Calculated properties

Calculations on an interstitial Na atom (Na(i)) in diamond (C) (charge -1) with HSE06 (remark: from a small supercell, whose images affect the defect strongly) yield an interatomic distance r between Na and its 6th–7th closest C atoms of 1.89 Å, a Na–C stretching force constant for the 6th to 7th nearest C atoms of 15.6 eV/Å², an interatomic distance r between Na and its 8th–9th closest C atoms of 1.93 Å and a Na–C stretching force constant for the 8th to 9th nearest C atoms of 13.6 eV/Å².